Calculated properties

gaseous IF7, name: iodine heptafluoride; ωB97M-V without VV10//ωB97X-D3(BJ) (remark: not checked against measurements); mean static electronic polarizability volume α′: 6.83 Å3